First-principles data

At the PBE level, ramsdellite manganese dioxide in No. 62 ((001) biaxial strain, ε_∥ = +3%, ε_⊥ = 0) shows a mean distance to the nearest neighbour of 1.926 Å, a shortest distance from O to its first shell of neighbours of 1.923 Å and a longest distance from O to its first shell of neighbours of 1.950 Å.
According to r2SCAN+rVV10, TaVO₄ in No. 166 has a net magnetic moment of 0.33 μB/atom.